Computed values

Calculations on the reaction C2H5* → H* + C2H4(g) (β-hydride elimination; the group's β H atom goes to the Si atom that bore the alkyl) at two bonded surface atoms (Si-C2H5 and C-H) on 4H-polytype SiC(112̄0) otherwise covered by H (1.07 nm² cell) with r²SCAN+rVV10 yield a zero-point vibrational energy correction to the barrier height of -0.19 eV and a difference in zero-point energy between the separated products and the reactant state (products minus reactant) of -0.18 eV. Calculations on orthorhombic (oIII, Pca2_1) Hf₀.₂₅Zr₀.₇₅O₂ with 3.12% of its oxygen sites left vacant without charge compensation (stress-free, one quasi-random Zr24Hf8O62 cell, single domain, axis 1 the long one and 3 along the polarization as counted from fluorite) with LDA (remark: not checked against measurements) yield a piezoelectric tensor component e33 of -2.07 C m⁻², a piezoelectric tensor component e31 of -1.12 C m⁻², a piezoelectric tensor component e32 of -1.57 C m⁻², a piezoelectric tensor component e15 of -0.18 C m⁻² and a piezoelectric tensor component e24 of 0.75 C m⁻². With r²SCAN+rVV10 with HSE06 band edges + a hydrogenic model with r²SCAN's band mass, we obtain for vanadium at the W position in tungstenite (WS₂) in No. 194 (in the growth that favours it most, with chemical potentials relative to the elements of -3.09 eV for V and -2.63 eV for W) (remark: not checked against measurements) a formation energy (charge 0, Fermi level at VBM) of 0.31 eV. With optB88-vdW//rev-vdW-DF2, we obtain for *MoO₂Cl₂ → *MoO₂Cl + *Cl on t-MoSi₂(112) (tetragonal phase, Si-terminated) (remark: this method puts whole depositions too far uphill; the surface itself rearranges) a reaction energy at infinite separation of the adsorbed species of -0.99 eV. With harmonic transition-state theory on optB88-vdW//rev-vdW-DF2, we obtain for the dissociation of adsorbed IrO₂ into adsorbed IrO and O on Ir(111) (remark: the same calculation in rev-vdW-DF2 missed its lab check on barriers) a lg(k_fwd/s⁻¹) at 200 °C of 6.0, a lg(k_fwd/s⁻¹) at 300 °C of 7.2, a lg(k_fwd/s⁻¹) at 400 °C of 8.0 and a log10(k_rev/s⁻¹) at 300 °C, per site at unit coverages of 4.1. With harmonic transition-state theory on rev-vdW-DF2, we obtain for surface decomposition of CH₃CHCH* to CH₂CHCH* + H* on the Al termination of RuAl(100) (remark: this method missed its lab check on barriers) a lg(k_fwd/s⁻¹) at 200 °C of -1.4, a lg(k_fwd/s⁻¹) at 300 °C of 0.8, a lg(k_fwd/s⁻¹) at 400 °C of 2.4 and a log10(k_rev/s⁻¹) at 300 °C, per site at unit coverages of 2.4. With r2SCAN, we obtain for migration of the H interstitial in IrO₂ in No. 136 (at the highest saddle for diffusion in three dimensions, H next to 1 O) a H Bader charge of 0.56 e and a H Bader volume of 1.4 Å^3. With PBEsol, we obtain for LaPt₂B₂C in No. 139 (r2SCAN structure) a ρ₀λ product along a (constant mean free path approximation) of 13.9 ×10⁻¹⁶ Ω m², a resistivity–mean free path product for transport along c, constant-λ approximation of 10.8 ×10⁻¹⁶ Ω m² and a ρ×λ figure of merit (constant mean free path, from the isotropic average of the conductivity tensor) of 12.7 ×10⁻¹⁶ Ω m². With one-shot HSE06 on r²SCAN+rVV10 orbitals and geometries, we obtain for a free-standing (110) film of 8 cation layers cut from monoclinic (P21/c) HfO2 (with 3 × (O added as a peroxide) on each face per 38 Å² cell) (remark: not checked against measurements; the k-mesh can miss a band edge) a two-surface average ionization energy (IE) of 7.92 eV, an electron affinity averaged over both surfaces of 2.79 eV and a theoretical bandgap energy (counting any surface states) of 5.13 eV. Calculations on an O atom (neighbours In at 2.04 Å (which has 6 O), In at 2.14 Å (5 O), In at 2.15 Å (7 O); 3.4 Å from the defect) at an O vacancy (charge 0; the missing O was bonded to 1 In and 2 Ga; nearest metals Ga at 1.4 Å, Ga at 1.6 Å, In at 2.6 Å, In at 3.8 Å and In at 3.9 Å) in amorphous In-Ga oxide (In:Ga = 1:1) with r²SCAN ΔSCF (remark: not checked against measurements; a learned potential made the glass) yield an O 1s core-level shift (CLS) from the mean O binding energy in the pristine film of -0.63 eV. Calculations on Mn on Si's site in β-Si3N4 in P63/m (in its lowest form at each charge) with r2SCAN (remark: not checked against measurements) yield a charge-state -1 relaxation volume, Fermi level pinned to the valence band edge of 7.7 Å^3 and a relaxation volume in charge state -1 with the Fermi level at the conduction band minimum of 5.4 Å^3. With r2SCAN, we obtain for C on O's site next to N on O's site in alpha-Al2O3 in R-3c (charge -1, C1 symmetry, atom: the defect's N, with 3 Al and 1 C as neighbours) a highest single-atom vibrational wavenumber with all other atoms frozen of 783 cm⁻¹, a single-atom vibrational frequency along the axis of intermediate stiffness with all other atoms frozen of 682 cm⁻¹ and an Einstein wavenumber along the softest principal axis (all other atoms fixed) of 392 cm⁻¹.